Pb2P2Se6 (P21/c): calculated and measured properties

Density
- calculated, DFT-PBEsol: 6.222 g/cm³
- calculated, DFT-r2SCAN: 5.88 g/cm³
- calculated, DFT-PBE: 5.753 g/cm³
- calculated, r²SCAN+rVV10: 6.06 g/cm³
- calculated, HSE06+D3: 6.38 g/cm³
- measured: 6.13 g/cm³ (monoclinic, X-ray)

Band gap
- calculated, HSE06+D3: 2.23 eV
- calculated, DFT-PBE: 1.67 eV
- calculated, DFT-HSE06: 2.32 eV
- calculated, vdW-DF2: 1.53 eV
- calculated, HSE06@PBE: 2.38 eV
- calculated, r²SCAN+rVV10: 1.91 eV
- calculated, DD-RSH-CAM with spin-orbit coupling: 2.24 eV
- calculated, DFT-PBEsol: 1.59 eV
- calculated, DFT-r2SCAN: 2.03 eV
- measured: 1.88 eV